DFT results

ωB97M-V/SMD//B3LYP-D4 predicts that the first intermediate in the aqueous cleavage of the Si-O bond of SiF3-OB(OH)2 (a cluster model of borosilicate glass) by H3PO4 (3 further explicit waters, etchant at 1 mol/L, associative path; at this point: adduct) has a Si-O WBO (bond to leaving group) of 0.66, an intrinsic atomic orbital partial charge on the central silicon atom of 2.04 e and an IAO charge q(O) of the leaving atom of -0.87 e. ωB97M-V/SMD//B3LYP-D4 predicts that the intermediate in the aqueous cleavage of the Si-O bond of Si(OH)-O at a corner of the cage Si4O6, whose other corners bear H (a cluster model of SiO2) by acid hydrolysis with H3O⁺ (3 further explicit waters, etchant at 1 mol/L, associative path; at this point: adduct) has a Si-O WBO (bond to leaving group) of 0.60, an intrinsic atomic orbital partial charge on the central silicon atom of 1.88 e and an IAO charge q(O) of the leaving atom of -0.99 e. ωB97M-V/SMD//B3LYP-D4 predicts that the second transition state in the aqueous cleavage of the Si-O bond of Si(OH)3-OSiH3 (a cluster model of SiO2) by F⁻ (6 further explicit waters, etchant at 1 mol/L, associative path; at this point: Si-O breaks) has a Si-O WBO (bond to leaving group) of 0.24, an intrinsic atomic orbital partial charge on the central silicon atom of 1.93 e and an IAO charge q(O) of the leaving atom of -1.03 e. ωB97M-V/SMD//B3LYP-D4 gives the fourth transition state in the aqueous cleavage of the Si-O bond of SiF3-OSiH3 (a cluster model of SiO2) by acid hydrolysis with H3O⁺ (3 further explicit waters, etchant at 1 mol/L, associative path; at this point: Si-O breaks) a Si-O WBO (bond to leaving group) of 0.14, an intrinsic atomic orbital partial charge on the central silicon atom of 2.10 e and an IAO charge q(O) of the leaving atom of -0.88 e. ωB97M-V/SMD//B3LYP-D4 gives the intermediate in the aqueous cleavage of the Si-O bond of Si(OH)3-OSiH3 (a cluster model of SiO2) by water (2 further explicit waters, in pure water, associative path; at this point: adduct) a Si-O WBO (bond to leaving group) of 0.62, an intrinsic atomic orbital partial charge on the central silicon atom of 1.89 e and an IAO charge q(O) of the leaving atom of -1.04 e. ωB97M-V/SMD//B3LYP-D4 gives the first transition state in the aqueous cleavage of the Si-O bond of Si(OSiH3)2(CH3)-OSiH3 (a cluster model of a low-k organosilicate) by water (helped by H2PO4⁻) (3 further explicit waters, etchant at 1 mol/L, associative path; at this point: Si-O forms) a Si-O WBO (bond to leaving group) of 0.69, an intrinsic atomic orbital partial charge on the central silicon atom of 1.77 e, an IAO charge q(O) of the leaving atom of -0.99 e and a Si-O WBO (bond being formed) of 0.23. ωB97M-V/SMD//B3LYP-D4 gives the fourth intermediate in the aqueous cleavage of the Si-O bond of Si(NHSiH3)2(OH)-OSiH3 (a cluster model of silicon oxynitride) by acid hydrolysis with H3O⁺ (3 further explicit waters, etchant at 1 mol/L, associative path; at this point: adduct) a Si-O WBO (bond to leaving group) of 0.40, an intrinsic atomic orbital partial charge on the central silicon atom of 1.78 e and an IAO charge q(O) of the leaving atom of -0.83 e. ωB97M-V/SMD//B3LYP-D4 predicts that the third TS of the aqueous Si(OH)₃-OSiH₃ + HF reaction (Si-O bond-breaking pathway, cluster model of SiO₂) (2 further explicit waters, etchant at 1 mol/L, associative path; at this point: Si-O breaks) has a Si-O WBO (bond to leaving group) of 0.25, an intrinsic atomic orbital partial charge on the central silicon atom of 1.94 e and an IAO charge q(O) of the leaving atom of -0.86 e. ωB97M-V/SMD//B3LYP-D4 gives the third transition state in the aqueous cleavage of the Si-O bond of Si(OH)-O at a corner of the cube Si8O12, whose other corners bear H (a cluster model of SiO2) by HF with H3O⁺ (3 further explicit waters, etchant at 1 mol/L, its parts already together, associative path; at this point: Si-O breaks and H transfer) a Si-O WBO (bond to leaving group) of 0.41, an intrinsic atomic orbital partial charge on the central silicon atom of 1.92 e and an IAO charge q(O) of the leaving atom of -0.92 e. ωB97M-V/SMD//B3LYP-D4 predicts that the second transition state in the aqueous cleavage of the Si-O bond of Si(CH2NH2)(OH)2-OSiH3 (a cluster model of a low-k film or a silane's monolayer) by OH⁻ (3 further explicit waters, etchant at 1 mol/L, associative path; at this point: Si-O breaks) has a Si-O WBO (bond to leaving group) of 0.24, an intrinsic atomic orbital partial charge on the central silicon atom of 1.78 e and an IAO charge q(O) of the leaving atom of -1.05 e. ωB97M-V/SMD//B3LYP-D4 gives the second intermediate in the aqueous cleavage of the Si-O bond of SiF3-OAs(OH)2 (a cluster model of arsenic-doped oxide) by F⁻ (3 further explicit waters, etchant at 1 mol/L, associative path; at this point: adduct) a Si-O WBO (bond to leaving group) of 0.54, an intrinsic atomic orbital partial charge on the central silicon atom of 1.96 e and an IAO charge q(O) of the leaving atom of -0.94 e. ωB97M-V/SMD//B3LYP-D4 predicts that the third transition state in the aqueous cleavage of the Si-O bond of Si(OH)3-OSi(OH)3 (a cluster model of SiO2) by water (2 further explicit waters, in pure water, associative path; at this point: Si-O breaks and H transfer) has a Si-O WBO (bond to leaving group) of 0.41, an intrinsic atomic orbital partial charge on the central silicon atom of 1.87 e and an IAO charge q(O) of the leaving atom of -0.94 e. ωB97M-V/SMD//B3LYP-D4 predicts that the first intermediate in the aqueous cleavage of the Si-O bond of Si(OH)3-OSiH3 (a cluster model of SiO2) by two HF (3 further explicit waters, etchant at 1 mol/L, its parts already together, associative path; at this point: adduct) has a Si-O WBO (bond to leaving group) of 0.51, an intrinsic atomic orbital partial charge on the central silicon atom of 1.91 e, an IAO charge q(O) of the leaving atom of -0.99 e and a WBI of the newly formed Si–F bond of 0.48. ωB97M-V/SMD//B3LYP-D4 gives the intermediate in the aqueous cleavage of the Si-O bond of Si(C3H7)(OH)2-OSiH3 (a cluster model of a low-k film or a silane's monolayer) by water (3 further explicit waters, in pure water, associative path; at this point: adduct) a Si-O WBO (bond to leaving group) of 0.53, an intrinsic atomic orbital partial charge on the central silicon atom of 1.76 e and an IAO charge q(O) of the leaving atom of -1.04 e. ωB97M-V/SMD//B3LYP-D4 gives the first transition state in the aqueous cleavage of the Si-O bond of Si(CH2Cl)(OH)2-OSiH3 (a cluster model of a low-k film or a silane's monolayer) by H3PO4 (3 further explicit waters, etchant at 1 mol/L, associative path; at this point: Si-O forms) a Si-O WBO (bond to leaving group) of 0.72, an intrinsic atomic orbital partial charge on the central silicon atom of 1.79 e, an IAO charge q(O) of the leaving atom of -1.01 e and a Si-O WBO (bond being formed) of 0.25. ωB97M-V/SMD//B3LYP-D4 gives the sixth transition state in the aqueous cleavage of the Si-O bond of SiF3-OGe(OH)3 (a cluster model of SiGe's oxide) by water (helped by H3PO4) (3 further explicit waters, etchant at 1 mol/L, associative path; at this point: Si-O breaks) a Si-O WBO (bond to leaving group) of 0.23, an intrinsic atomic orbital partial charge on the central silicon atom of 2.06 e and an IAO charge q(O) of the leaving atom of -0.82 e. ωB97M-V/SMD//B3LYP-D4 predicts that the first intermediate in the aqueous cleavage of the Si-O bond of Si(OSiH3)2F-OSiH3 (a cluster model of SiO2) by H3PO4 (3 further explicit waters, etchant at 1 mol/L, associative path; at this point: adduct) has a Si-O WBO (bond to leaving group) of 0.71, an intrinsic atomic orbital partial charge on the central silicon atom of 1.90 e and an IAO charge q(O) of the leaving atom of -1.01 e. ωB97M-V/SMD//B3LYP-D4 predicts that the first transition state in the aqueous cleavage of the Si-O bond of Si(OSiH3)F2-OSiH3 (a cluster model of SiO2) by HF with HCl (3 further explicit waters, etchant at 1 mol/L, its parts already together, associative path; at this point: Si-F forms and H transfer) has a Si-O WBO (bond to leaving group) of 0.75, an intrinsic atomic orbital partial charge on the central silicon atom of 2.01 e, an IAO charge q(O) of the leaving atom of -1.01 e and a Si-F WBO (bond being formed) of 0.21. ωB97M-V/SMD//B3LYP-D4 predicts that the intermediate in the aqueous cleavage of the Si-O bond of Si(OSiH3)(OH)2-OH (a cluster model of SiO2) by HF with H3O⁺ (3 further explicit waters, etchant at 1 mol/L, its parts already together, associative path; at this point: adduct) has a Si-O WBO (bond to leaving group) of 0.40, an intrinsic atomic orbital partial charge on the central silicon atom of 1.93 e, an IAO charge q(O) of the leaving atom of -0.70 e and a WBI of the newly formed Si–F bond of 0.52. ωB97M-V/SMD//B3LYP-D4 gives the third intermediate in the aqueous cleavage of the Si-O bond of Si(NH2)2(OH)-OSiH3 (a cluster model of silicon oxynitride) by HF2⁻ (3 further explicit waters, etchant at 1 mol/L, associative path; at this point: adduct) a Si-O WBO (bond to leaving group) of 0.53, an intrinsic atomic orbital partial charge on the central silicon atom of 1.82 e, an IAO charge q(O) of the leaving atom of -1.02 e and a WBI of the newly formed Si–F bond of 0.49. ωB97M-V/SMD//B3LYP-D4 gives the transition state of the first step in aqueous-phase Si-O cleavage of the SiO₂ model compound Si(OSiH₃)₂Cl-OSiH₃ by F⁻ (3 further explicit waters, etchant at 1 mol/L, associative path; at this point: Si-F forms) a Si-O WBO (bond to leaving group) of 0.75, an intrinsic atomic orbital partial charge on the central silicon atom of 1.78 e, an IAO charge q(O) of the leaving atom of -1.00 e and a Si-F WBO (bond being formed) of 0.13. ωB97M-V/SMD//B3LYP-D4 predicts that the first TS in the Si-O bond-breaking reaction of OH⁻(aq) with the SiO₂ model cluster Si(OH)₂F-OSi(OH)₃ (3 further explicit waters, etchant at 1 mol/L, associative path; at this point: Si-O forms and H transfer) has a Si-O WBO (bond to leaving group) of 0.68, an intrinsic atomic orbital partial charge on the central silicon atom of 1.92 e, an IAO charge q(O) of the leaving atom of -1.04 e and a Si-O WBO (bond being formed) of 0.39. ωB97M-V/SMD//B3LYP-D4 gives the second intermediate in the aqueous cleavage of the Si-O bond of SiH3-OSiH3 (a cluster model of hydrogen silsesquioxane) by HF with H3O⁺ (3 further explicit waters, etchant at 1 mol/L, its parts already together, associative path; at this point: adduct) a Si-O WBO (bond to leaving group) of 0.20, an intrinsic atomic orbital partial charge on the central silicon atom of 1.04 e, an IAO charge q(O) of the leaving atom of -0.87 e and a WBI of the newly formed Si–F bond of 0.51. ωB97M-V/SMD//B3LYP-D4 gives the first transition state in the aqueous cleavage of the Si-O bond of Si(OSiH3)2(OH)-OSiH3 (a cluster model of SiO2) by F⁻ with NH4⁺ (3 further explicit waters, etchant at 1 mol/L, its parts already together, associative path; at this point: Si-F forms) a Si-O WBO (bond to leaving group) of 0.70, an intrinsic atomic orbital partial charge on the central silicon atom of 1.89 e, an IAO charge q(O) of the leaving atom of -1.01 e and a Si-F WBO (bond being formed) of 0.20.